Computed values

H2S adsorbed on bare Mo(110), coverage 0.89 per nm², intact by RPBE (remark: at best metastable, as a reacted form is lower in r2SCAN+rVV10) → shortest S(adsorbate)-Mo(surface) bond length 2.48 Å
adsorption structure of H₂S on bare, non-hydroxylated β-Mo₂N(001), intact molecule, surface coverage 0.69 nm^-2 by vdW-DF2 (remark: the surface is metastable, as it has a lower form; at best metastable, as a reacted form is lower in r2SCAN+rVV10; a bond of the surface opens) → shortest S(adsorbate)-Mo(surface) bond length 2.60 Å